With r2SCAN+rVV10, we obtain for Ti adatom on free-standing 1L 1H-MoSe₂ with one top-face Se atom exchanged for O (at the transition state for passing through) an E_def of the sheet of 5.62 eV.